[vdW-DF2] trigonal InSb₄Se₇ (P3̄m1, #164), at the lattice parameters of InSb₄Te₇: calculated E_gap = 0.0 eV
[DFT-HSE06] tetragonal Nb₂TiCaO₈ (I4̄m2, #119), at the lattice parameters of CaZrNb₂O₈: calculated E_gap = 3.2 eV